Simulation summary

formula & symmetry & case & theory & remark & result \\
\hline
Al3As2Sb & P3m1 & (0001) in-plane biaxial strain of -3% & PBEsol+D3 & doubtful: the gap is so narrow that the bands may be inverted & conduction-band effective mass 0.31 mₑ \\
Mg2O3Zn & P3m1 & - & DFT (LDA) & - & reciprocal of the direction-averaged inverse hole effective mass 1.013 mₑ \\